At the r2SCAN+rVV10//rev-vdW-DF2 level, the reaction CHNH2* → NH2* + CH* on Si/Ti-terminated C54-TiSi2(131) (axes a < b < c) (remark: the same calculation in rev-vdW-DF2 missed its lab check) shows a barrier height from the adsorbed reactant to the transition state of 0.83 eV.
At the HSE06 on r2SCAN geometries level, an O atom (bonded to 2 In, 1 Ga and 1 Zn; 2.56 Å from the defect) at interstitial H (charge -1; as H on metal; nearest metals Ga at 1.7 Å, Zn at 1.8 Å, Ga at 2.5 Å, In at 2.9 Å and In at 3.2 Å) in amorphous InGaZnO<sub>4</sub> generated with a cooling rate of 3 K/ps (remark: such values missed their lab check; a learned potential made the glass; usually not the lowest form at this charge) shows a ¹⁷O quadrupolar coupling constant C_Q of -1.15 MHz.
According to PBE0-D3(BJ)//ωB97X-D3(BJ), the reaction TiCl<sub>3</sub>(NH<sub>2</sub>)(g) + e⁻ → TiCl<sub>2</sub>(NH<sub>2</sub>)⁺(g) + Cl⁻(g) + e⁻ (remark: not checked against measurements) has a thermodynamic threshold (T = 0 K) of 8.53 eV.
At the r2SCAN-D4//rev-vdW-DF2 level, solid Li8(OtBu)8 (molecular crystal, space group I-4, 1 formula unit per primitive cell) (remark: the same calculation in rev-vdW-DF2 missed its lab check on differences between like compounds; melting and decomposition are ignored; this method overstates metal-organics' vapor pressures, on average over tenfold; the crystal's structure is less sure, from a coarse mesh) shows a log10 VP (Pa, 25 °C) of -6.3, a log10 VP (Pa, 200 °C) of 3.2, a log10 VP (Pa, 250 °C) of 4.7, a log10 VP (Pa, 300 °C) of 6.0 and a sublimation temperature at 1 Torr vapor pressure of 444 K.
According to rev-vdW-DF2, one Sn atom filling a single Ni vacancy 0.1 Å beneath the Ni/Si-terminated (010) facet of NiSi (axes b < a < c, Sn relaxes off the site) (remark: this method missed its lab check on pure metals; metastable, as a structure with a displaced host atom lies lower) has a substitution energy (Sn taken from solid α-Sn, Ni returned to ferromagnetic solid Ni) of 0.26 eV and an E<sub>segr</sub> from a like site at 5.0 Å depth to this site (negative if exothermic) of -3.72 eV.
At the transition-state theory on rev-vdW-DF2//r2SCAN+rVV10 level, the reaction C2H3O2* + H2 → AcOH + H* at a full inhibitor layer of acetic acid (bound by AcOH → C2H3O2* + ½ H2; 7.6 per nm²) on bare Ru(0001) (1.57 nm² cell, gas at 10 Pa) (remark: r2SCAN+rVV10 missed its lab check on layers' densities and losses) shows a log k<sub>b</sub> (base 10, backward reaction, s⁻¹) at 250 °C of 8.9 and a log10 of the reactive uptake coefficient at 250 °C of -16.6.
At the LAK level, W2OsB2 (Pnnm) (r2SCAN structure, axes c < a < b) shows a ballistic conductance per unit area across the (111) plane of 0.600 ×10¹⁵ S/m².
At the RPBE//rev-vdW-DF2 level, the reaction Ir(CH2CHCHCH2)Cp(g) + 18 H2O(g) → Ir(s) + 9 CO2(g) + 47/2 H2(g) (remark: this method missed its lab check, putting depositions too far uphill) shows a reaction energy from total electronic energies of 5.95 eV, a ΔG<sub>rxn</sub> (200 °C, each gas at 1 bar) of -4.87 eV, a ΔG<sub>rxn</sub> (300 °C, each gas at 1 bar) of -6.28 eV and a ΔG<sub>rxn</sub> (400 °C, each gas at 1 bar) of -7.75 eV.